We ran r²SCAN+rVV10 with independent particles and HSE06's gap, where absorption reaches 1 per μm on Na2Te3 (Immm) (remark: by direct transitions alone, 1.06 eV above the indirect gap) and found that its threshold energy hν for an absorption coefficient of 1 per micron is 1.54 eV.

We ran r2SCAN on IrNbGe (Pnma) and found that its mass density is 12.70 g/cm^3, its ΔE vs. competing phases is 141 meV/atom, its cohesive energy is 6.38 eV atom⁻¹ and its total DOS at the Fermi energy is 0.20 per eV per atom.